Computed values

With r2SCAN meta-GGA, we obtain for S bound to the Si vacancy in dinickel silicide [Pnma, no. 62] (S coordinated by 9 Ni) a nearest S–Ni separation of 2.21 Å and an off-centre distance of sulfur from the closest ideal silicon site (vacated) of 0.12 Å.